According to r2SCAN+U, Cr₃Nb₆O₁₁ (#164) has a magnetic polarization J of 0.22 T and a spin polarization ratio at the Fermi level of 49 %.
According to r2SCAN, half-Heusler MgPdSb has an average interband contribution to Im(ε) in the 800–2500 nm range of 8.5.
At the r2SCAN+rVV10 level, C4H10CdCl4F6N2 (C2/c) shows an average QTAIM charge of N of -1.14 e, an average QTAIM charge of H of 0.35 e, an average QTAIM charge of Cd of 1.22 e, an average QTAIM charge of C of 1.10 e, an average QTAIM charge of Cl of -0.70 e and an average QTAIM charge of F of -0.67 e.
According to r2SCAN+rVV10, FrAl(NH₂)₄ (#85) has an average QTAIM charge of Fr of 0.85 e, an average QTAIM charge of Al of 2.52 e, an average QTAIM charge of N of -1.57 e and an average QTAIM charge of H of 0.36 e.
According to r2SCAN, Pt2CuGa3 (R-3c) has a reflectance dip wavelength of 420 nm and a reflectivity at the dip of 47 %.
According to r2SCAN, La3Zn4Ga4 (Immm) has a single-crystal elastic constant C44 of 50.2 GPa, a single-crystal elastic constant C55 of 44.3 GPa and a single-crystal elastic constant C66 of 44.9 GPa.
At the r2SCAN+rVV10 level, CsCu2TcCl8 (C2/m) shows a net magnetic moment μ of 0.33 Bohr magnetons per atom.
At the r2SCAN level, ZrCu₄Al (#191) shows an imaginary part of the interband dielectric function at 3 eV of 10 and an imaginary part of the interband dielectric function at 5 eV of 8.1.
At the r2SCAN level, Ba2Pt4Sb3As (P-4m2) shows an ε1 at 633 nm of -3.5 and an Im(ε) at 633 nm of 12.
According to r2SCAN+rVV10 shifted to the HSE06 gap, Ca₂LaCuSe₄ (#63) has a long-wavelength refractive index of 2.56, an ion-clamped dielectric constant of 6.57, an index of refraction at 589 nm of 2.80, a long-wavelength birefringence of 0.115, a birefringence value (Δn) at λ = 589 nm of 0.153 and an E_onset (direct absorption, α = 1/μm) of 2.47 eV.
According to r2SCAN, YTaSn (#129) has a net magnetic moment μ of 0.20 Bohr magnetons per atom.
At the HSE06 level, CaYFe2O6 (Pmn21) shows a calculated E_gap of 1.14 eV.
At the r2SCAN level, Co₅Ir₃ (#65) shows a resistivity–mean free path product along the worst axis of 8.49 ×10⁻¹⁶ Ω m² and a current spin polarization of 10 %.
According to r2SCAN+rVV10, C₆H₈MnO₄S₂ (#18) has a n(Mn 3d) per atom summed over filled states of 5.2, a centroid of the occupied Mn 3d PDOS (E_VBM = 0) of -1.84 eV, a n(H 1s) per atom summed over filled states of 0.6, a centroid of the occupied H 1s PDOS (E_VBM = 0) of -6.71 eV, a n(C 2p) per atom summed over filled states of 2.5 and a centroid of the occupied C 2p PDOS (E_VBM = 0) of -6.71 eV.
At the r2SCAN+U level, K₄Na₂Fe(HF₂)₃F₆ (#3) shows an enthalpy of formation of -2.65 eV per atom.
According to r2SCAN, Zr2Fe3Ni4 (C2/m) has a plasma frequency ωp of 3.13 eV, a r.m.s. Fermi speed of 2.62 ×10⁵ m/s, an interconnect figure of merit ρλ of 15.4 ×10⁻¹⁶ Ω m², a smallest principal plasma frequency of 2.75 eV, a largest principal plasma frequency of 3.40 eV and a ρ0λ along the best axis of 13.0 ×10⁻¹⁶ Ω m².